formula; space group; system; method; result
Cs5KSb2; P-6m2; on the lattice of Cs5KBi2; DFT-r2SCAN; "mean nearest-neighbour distance 3.899 Å; average distance from the Sb site to its 11 nearest neighbors 4.109 Å"
monoclinic TiWAl6; C2/m, monoclinic; +1% [100] uniaxial strain, lateral dimensions fixed; DFT-r2SCAN; "mean nearest-neighbour distance 2.682 Å; minimum first-shell coordination distance d_min of Ti 2.685 Å; longest Ti bond length in the first coordination shell 2.873 Å"
tetragonal Hf5MoCo4; P4/mmm, tetragonal; +3% shear, axes [100] and [001]; DFT-r2SCAN; "mean nearest-neighbour distance 2.731 Å; minimum first-shell coordination distance d_min of Hf 2.704 Å; longest Hf bond length in the first coordination shell 3.368 Å"
Ca3Sc2HfO9; P-3m1; on the lattice of Ba3Sc2HfO9; DFT-r2SCAN; "mean nearest-neighbour distance 2.189 Å; average distance from the Ca site to its 12 nearest neighbors 2.940 Å"
trigonal In4B2P5Sb; P3m1, trigonal; in the Ga4B2P5Sb lattice; DFT-r2SCAN; "mean nearest-neighbour distance 2.186 Å; mean first-shell distance at the In site 2.399 Å"
α-WSnO4; -; +4.5% shear, axes [001] and [100]; DFT-HSE06; "mean nearest-neighbour distance 1.888 Å; minimum first-shell coordination distance d_min of Sn 2.186 Å; longest Sn bond length in the first coordination shell 2.395 Å"
monoclinic AlBiO3; C2/m, monoclinic; in the ScBiO3 lattice; DFT-HSE06; "mean nearest-neighbour distance 1.895 Å; average distance from the Al site to its 6 nearest neighbors 2.041 Å"
trigonal Sc4Ni6SiGe; P-3m1, trigonal; +1.6% [11-20] uniaxial strain, lateral dimensions fixed; DFT-r2SCAN; "mean nearest-neighbour distance 2.527 Å; minimum first-shell coordination distance d_min of Ge 2.458 Å; longest Ge bond length in the first coordination shell 2.466 Å"
cubic Mn2CuCd; F-43m, cubic; in the Mn2CuIn lattice; DFT-PBEsol; "mean nearest-neighbour distance 2.643 Å; average distance from the Cd site to its 8 nearest neighbors 2.643 Å"
triclinic ZnBiAsO5; P-1, triclinic; in the MnBiAsO5 lattice; DFT-HSE06; "mean nearest-neighbour distance 1.833 Å; average distance from the Zn site to its 6 nearest neighbors 2.166 Å"
2H-ScCuO2; -; +1.5% shear, axes [11-20] and [1-100]; DFT-HSE06; "mean nearest-neighbour distance 1.906 Å; minimum first-shell coordination distance d_min of O 1.837 Å; longest O bond length in the first coordination shell 1.837 Å"
trigonal CaPAsO6; P312, trigonal; in the CaSbAsO6 lattice; DFT-HSE06; "mean nearest-neighbour distance 1.873 Å; average distance from the P site to its 6 nearest neighbors 1.775 Å"
monoclinic Ba4Ca2SnGeTe8; C2/m, monoclinic; +1.5% shear, axes [001] and [010]; DFT-r2SCAN; "mean nearest-neighbour distance 3.251 Å; minimum first-shell coordination distance d_min of Ca 3.204 Å; longest Ca bond length in the first coordination shell 3.265 Å"
orthorhombic InAl3Se2Te4; Imm2, orthorhombic; in the InSb3Se2Te4 lattice; DFT-r2SCAN; "mean nearest-neighbour distance 2.843 Å; average distance from the Al site to its 6 nearest neighbors 3.076 Å"
orthorhombic Hf2Ga3; Cmcm, orthorhombic; +1.5% [010] uniaxial strain, lateral dimensions fixed; DFT-PBEsol; "mean nearest-neighbour distance 2.632 Å; minimum first-shell coordination distance d_min of Hf 2.817 Å; longest Hf bond length in the first coordination shell 3.130 Å"
rhombohedral InAl3BAs5; R3m, rhombohedral; +1.5% shear, axes [11-20] and [1-100]; DFT-r2SCAN; "mean nearest-neighbour distance 2.364 Å; minimum first-shell coordination distance d_min of As 2.079 Å; longest As bond length in the first coordination shell 2.617 Å"
monoclinic MgMn2Zn3S2Se4; Cm, monoclinic; in the MgZn3Cd2S2Se4 lattice; DFT-r2SCAN; "mean nearest-neighbour distance 2.459 Å; average distance from the Mn site to its 4 nearest neighbors 2.541 Å"
Ir3Ni; P4/mmm; on the lattice of Pt3Ni; DFT-PBEsol; "mean nearest-neighbour distance 2.671 Å; average distance from the Ir site to its 12 nearest neighbors 2.712 Å"
triclinic Ir4Al5; P-1, triclinic; in the Ag4Al5 lattice; DFT-r2SCAN; "mean nearest-neighbour distance 2.549 Å; average distance from the Ir site to its 12 nearest neighbors 2.875 Å"
rhombohedral ZnSiCl6; R-3, rhombohedral; in the CdSiCl6 lattice; DFT-HSE06; "mean nearest-neighbour distance 2.274 Å; average distance from the Zn site to its 6 nearest neighbors 2.553 Å"
tetragonal Ti2NiLi5; I4/mmm, tetragonal; in the Ti2NiZn5 lattice; DFT-r2SCAN; "mean nearest-neighbour distance 2.550 Å; average distance from the Li site to its 12 nearest neighbors 2.677 Å"
NaHg2InS4; Cm; on the lattice of AgHg2InS4; DFT-r2SCAN; "mean nearest-neighbour distance 2.482 Å; average distance from the Na site to its 4 nearest neighbors 2.606 Å"
orthorhombic Hf2Ir3Ni3; Pmmm, orthorhombic; under biaxial strain of +1.5% in the (010) plane, other dimensions fixed; DFT-r2SCAN; "mean nearest-neighbour distance 2.719 Å; minimum first-shell coordination distance d_min of Ir 2.707 Å; longest Ir bond length in the first coordination shell 2.757 Å"
orthorhombic Pd3Co3Ni; Fmm2, orthorhombic; in the Fe3Co3Ni lattice; DFT-PBEsol; "mean nearest-neighbour distance 2.315 Å; mean first-shell distance at the Pd site 2.595 Å"
monoclinic HfZrTi2Si8; Pm, monoclinic; under biaxial strain of +1.6% in the (100) plane, other dimensions fixed; DFT-r2SCAN; "mean nearest-neighbour distance 2.546 Å; minimum first-shell coordination distance d_min of Zr 2.717 Å; longest Zr bond length in the first coordination shell 2.917 Å"
rhombohedral CaAgCl6; R-3m, rhombohedral; in the BaAgCl6 lattice; DFT-r2SCAN; "mean nearest-neighbour distance 2.539 Å; average distance from the Ca site to its 6 nearest neighbors 2.953 Å"
orthorhombic lithium hydrogen selenide; Pmc2_1, orthorhombic; in the LiHS lattice; DFT-PBEsol; "mean nearest-neighbour distance 1.817 Å; mean first-shell distance at the Se site 1.490 Å"
Cu2ZnSnSe4; I-42m; +2.25% shear strain between [110] and [001]; DFT-r2SCAN; "mean nearest-neighbour distance 2.435 Å; minimum first-shell coordination distance d_min of Se 2.405 Å; longest Se bond length in the first coordination shell 2.594 Å"
SrTaNO2; Ima2; -4.5% biaxial strain in the (001) plane, other dimensions held; DFT-HSE06; "mean nearest-neighbour distance 2.038 Å; minimum first-shell coordination distance d_min of Sr 2.434 Å; longest Sr bond length in the first coordination shell 3.092 Å"
rhombohedral ordered GaAs0.4Sb0.6; R-3m, rhombohedral; in the In5As2Sb3 lattice; DFT-r2SCAN; "mean nearest-neighbour distance 2.749 Å; average distance from the Ga site to its 6 nearest neighbors 3.002 Å"
orthorhombic RuIrNi2Al4; Pmm2, orthorhombic; under biaxial strain of +2.25% in the (001) plane, other dimensions fixed; DFT-r2SCAN; "mean nearest-neighbour distance 2.528 Å; minimum first-shell coordination distance d_min of Ir 2.552 Å; longest Ir bond length in the first coordination shell 3.049 Å"
rhombohedral ScInSe2; R-3m, rhombohedral; in the DyInSe2 lattice; DFT-PBEsol; "mean nearest-neighbour distance 2.895 Å; average distance from the Sc site to its 6 nearest neighbors 2.771 Å"